Within r2SCAN, tetragonal Ti4ZrN4 (space group I4/m, No. 87) is found to have a lattice parameter along the a axis of 6.874 Å, a c-axis length of 4.213 Å, a crystallographic density Dx of 5.651 g/cc, an average nearest-neighbor distance of 2.077 Å, a shortest Ti–neighbor distance in the first coordination shell of 2.057 Å and a longest Ti bond length in the first coordination shell of 2.157 Å.